Computed values

amorphous SiO2 with 4.1 OH per nm², reaction O-H* + O-SiH2(NHtBu)* → (O)2SiH2* + tBuNH2 (later ligand exchange; following O-H* + SiH2(NHtBu)2 → O-SiH2(NHtBu)* + tBuNH2; the grafted Si is bonded to one O of the surface), 1.45 nm² cell by RPBE//r2SCAN+rVV10 (remark: r2SCAN+rVV10 missed its lab check on barriers; may be largely strain; one patch of a glass that a learned potential made) → activation barrier from the start of the path 0.54 eV, E_b,rev referenced to the adsorbed products 0.30 eV, E_a,overall incl. desorption (largest energy increase from any state to a later one) 0.68 eV
otherwise H-covered Si(001)-2×1 with unrebonded SB steps, reaction PH2* + H* → PH* + H2(g) (elimination from an adsorbed fragment; the group's H leaves with the other site's H, and its P atom bonds to that site) at two neighbouring atoms of a step's edge (Si-PH2 and Si-H), 4.73 nm² cell by HSE06-D3(BJ)//r2SCAN+rVV10 (remark: not checked against measurements) → E_a 2.35 eV, E_b,rev referenced to the adsorbed products 1.19 eV